compound, symmetry, case, theory, intrinsic resistivity at 300 K [μΩ-cm]
Ta4GeSi7, Pmm2, -, DFT-PBEsol, 10.4
Zr2S, P-3m1, -, DFT-PBEsol, 38.9
La2Ag3Al, Cm, -, DFT-PBEsol, 72.1
ZrMoN, P4/nmm, -1% uniaxial strain along [110], DFT-PBEsol, 17.3